{"formula": "Sr3Ag2Ga7", "sg": "C2/m", "case": "neutral Ag vacancy, 36-atom cell, from the pure elements", "xc": "TM", "remark": "doubtful: it includes the strain energy of another functional's geometry", "formation energy [eV]": 0.82}